Calculated properties

amorphous 5:1:6 indium-gallium-zinc oxide, O atom (bonded to 4 In at 2.13 to 2.56 Å), sample 1, generated by quenching, no defect introduced | LAK on r2SCAN geometries (remark: such values missed their lab check; a learned potential made the glass) | nuclear quadrupole coupling constant C_Q of ¹⁷O 3.86 MHz
wurtzite zinc(II) oxide, N_O-N_O, charge -1, spin 1/2, about Cs symmetry, nucleus: O with 4 Zn at 1.97 to 2.00 Å, 3.25 Å from the atom with the most spin, mean of 2 alike | HSE06 hybrid DFT | isotropic ¹⁷O hyperfine constant A_iso -3.64 MHz | anisotropic ¹⁷O hyperfine coupling constant b (A∥ = a + 2b) -2.61 MHz | quadrupolar coupling constant χ of oxygen-17 0.18 MHz | asymmetry parameter of the electric-field-gradient (EFG) tensor 0.74 | net spin within the atom's Voronoi cell 0.014 electrons | atomic s spin population ρ_s (PAW sphere) 0.001 electrons